B3LYP-D4/C-PCM run on the second transition state in the aqueous cleavage of the Si-O bond of Si(OH)3-OAl(OH)2(H2O) (a cluster model of a silicate of Al) by H3PO4, 3 further explicit waters, etchant at 1 mol/L, associative path; at this point: Si-O breaks finished: Si–O distance to the leaving group = 2.288 Å, imaginary frequency magnitude = 155 cm⁻¹
B3LYP-D4/C-PCM run on TS2 (Si–O hydrolysis by H2O, SiO₂ model cluster Si(OH)₂F-OSiH₃, aqueous phase), 2 further explicit waters, in pure water, associative path; at this point: H transfer finished: Si–O distance to the leaving group = 1.727 Å, imaginary frequency magnitude = 422 cm⁻¹